Computed values

Rb4In4PoTe3 (Cm, #8) | HSE06 (remark: doubtful: it includes the strain energy of another functional's geometry) | enthalpy of formation: -0.74 eV atom⁻¹
Hf3Ta2Ge3 (P63/mcm, #193), substitutional Pb on the Ge site (Pb_Ge), 1 of 12 replaced | r2SCAN (remark: doubtful: two programs disagree under PBEsol) | substitution energy: 2.31 eV
InAsO4 (I41/amd, #141), (110) surface, 9.7-Å-thick slab | r2SCAN | CBM depth below vacuum: 5.77 eV
Ca2Zn3Ga4Sn (P-4m2, #115), neutral antisite Sn on the Ca sublattice (Sn_Ca), 30 atoms per supercell, pure elements as reference | SevenNet-0 (machine-learned potential) | energy of formation: 1.89 eV